Simulation summary

At the DFT-PBEsol level, NaMgBN2 in I-4m2 (-2.25% uniaxial strain along [001]) shows a minimum optical phonon frequency ω_min at the Γ point (imaginary modes negative) of 167.2 cm^-1, an orientationally averaged electronic relative permittivity εr,∞ of 3.111, a direction-averaged n(0) of 1.764 and a birefringence Δn (ne − no) of 0.229.

At the DFT-HSE06 level, the Mg-Hf-Pt-Zn compound MgHfPtZn in F-43m (at p = 10 GPa) shows a cell volume per atom of 15.9 Å3/atom.

According to SevenNet-l3i5+D3(BJ) (machine-learned potential), CsRb₃Te₂ (cesium rubidium telluride) in P-4m2 has an elastic stiffness constant C44 of 4.28 GPa, a VRH Poisson's ratio of 0.331, a polycrystalline longitudinal sound velocity of 2.329 km/s, a S-wave velocity of the polycrystalline material of 1.171 km/s and a Debye temperature from elastic wave velocities of 104.5 K.

At the DFT-r2SCAN level, Ba₂SnS₄ (barium tin sulfide) in P2₁/m shows a ΔHf of -1.70 eV/atom.